Computed values

interstitial O defect in the near-interface region of an amorphous Al2O3/bixbyite In2O3(001) stack, 2.7 Å into the amorphous Al2O3 layer from interface #2, charge-+2 geometry bonded to 1 Al + 1 In + 1 O, charge--2 geometry bonded to 2 Al + 2 In | hybrid DFT (HSE06) (remark: one site in one model; a metastable level; its depth differs with its charge; this method missed its lab check; includes rebonding) | vertical level above valence band of bixbyite In2O3 (charge +1 to 0): 3.36 eV | energy gained by relaxing the defect in charge state 0 from the geometry of charge state +1: 2.36 eV | ΔQ (+1/0): 14.6 amu^½ Å